| Formula | Space group | Theory | Remark | Formation energy referenced to the P-62m phases of LuPtSn and LuPtIn [meV per atom] |
|---|---|---|---|---|
| Lu3Pt3In2Sn | Amm2 | PET-OMAD-S (machine-learned potential) | doubtful: the cell and its end members may not have kept one structure | -5.242 |